| Formula | Symmetry | Method | Formation energy [eV per atom] |
|---|---|---|---|
| tetragonal FePt4 | I4/m | r²SCAN | -0.19 |
| orthorhombic K4Ag2Au2SeS3 | Imm2 | HSE | -0.73 |